Calculated properties

Compound  Symmetry  Theory  Remark  Log moment slope with log volume  Hydrostatic bulk modulus [GPa]
hexagonal Zr6FeGa2  P-62m, #189  r2SCAN  -  5.70  104
rhombohedral Ba2Ni2Ga  R-3m, #166  r2SCAN+rVV10  -  -2.19  24.9
orthorhombic Ti5Co6Al  Immm, #71  r2SCAN  -  1.91  166
monoclinic Tm2Co3Si5  C2/c, #15  r2SCAN  4f moments left out  5.08  154
Mn3Te4  C2/m  r2SCAN  -  0.36  45.9
orthorhombic ScMn5Al7  Imm2, #44  r2SCAN  -  1.45  87.9
tetragonal Ce2Sb  I4/mmm, #139  r2SCAN+rVV10  -  1.16  51.8
Ti3Sn  Cmcm  r2SCAN  -  3.33  109
rhombohedral Ba2Sr6Ca3  R-3m, #166  r2SCAN  -  0.25  12.1
hexagonal EuAgAs  P6_3/mmc, #194  r2SCAN  -  0.01  53.7
tetragonal MoFe2GaN  P4/mmm, #123  r2SCAN  -  1.33  211
tetragonal Ca2Ni4IrSb3  P-4m2, #115  r2SCAN  -  6.44  101
monoclinic Sr2Fe2Ge2C  C2/m, #12  r2SCAN  -  0.43  44.2
B2 VRu  Pm-3m, #221  r2SCAN  -  3.19  249
monoclinic Fe3CoGa  Cm, #8  r2SCAN  -  0.57  167
tetragonal SrMnNiGe2  I-4m2, #119  r2SCAN  -  0.44  72.6
tetragonal La2CoPdN  P4/mmm, #123  r2SCAN  -  1.42  100
tetragonal ScTi2Al4  I4/mmm, #139  r2SCAN  -  1.26  104
orthorhombic TiSbS3  Pnma, #62  r2SCAN+rVV10  -  0.30  37.5
monoclinic BaFe2IrO6(O2)  C2/m, #12  r2SCAN+U  -  0.28  105
tetragonal Mn3Fe  I4/mmm, #139  r2SCAN  -  0.69  101
rhombohedral Fe3V(PO4)6  R3, #146  r2SCAN+U  -  0.48  41.1
monoclinic Ca2NiPtO6  P2_1/c, #14  r2SCAN+U  -  1.12  143
Y2AlGe  Amm2  r2SCAN  -  -0.40  76.3
BaSrCuGa  R3m  r2SCAN+rVV10  -  -6.98  16.4
tetragonal BaFe2C2  I4/mmm, #139  r2SCAN  -  3.11  97.6
tetragonal Ti3Ni2Zn  P4/mmm, #123  r2SCAN  -  1.20  142
monoclinic RhPd2Pt2  C2/m, #12  r2SCAN  -  4.43  218
cubic GdMg3  Fm-3m, #225  r2SCAN  -  0.11  41.3
monoclinic Zr2Ti2Co2In5  P2/m, #10  r2SCAN  -  3.37  99.5
cubic NbVFe4  F-43m, #216  r2SCAN  -  1.85  141
cubic Sr6Mg2N  Fm-3m, #225  r2SCAN  -  -2.02  21.1